Computed values

[r2SCAN meta-GGA] Li6AsPO8 in Pm, No. 6: electron effective mass = 0.71 mₑ
[PBE+D3(BJ)] ordered Hf0.5Zr0.5S2 in P2_1/m, No. 11 (remark: doubtful): electron effective mass = 0.59 mₑ
[DFT (PBE)] Cs2SnBr3I3 in Fmm2: electron effective mass = 0.35 mₑ
[rev-vdW-DF2] Sn6Ge2SSe5Te2 in Pm, No. 6: electron effective mass = 0.22 mₑ
[r2SCAN+rVV10] WMoS2Se2 in Pm, No. 6: electron effective mass = 0.61 mₑ
[DFT (PBE)] Sn2GeSiO8 in P2/m, No. 10: electron effective mass = 0.21 mₑ
[DFT (PBEsol)] InGaAl2O6 in Cm: electron effective mass = 0.30 mₑ
[revPBE+D3(BJ)] ordered AlAs0.8Sb0.2 in R3m, No. 160: electron effective mass = 0.33 mₑ